We ran PET-OMat-S (machine-learned potential) on AgZrSi2 [P4/nmm, #129] and found that its G_Hill is 65.58 GPa, its Young's modulus (Voigt–Reuss–Hill average) is 165.7 GPa, its elastic stiffness constant C11 is 198.7 GPa, its elastic stiffness constant C12 is 121.7 GPa, its elastic stiffness constant C13 is 70.40 GPa and its elastic stiffness constant C33 is 153.9 GPa.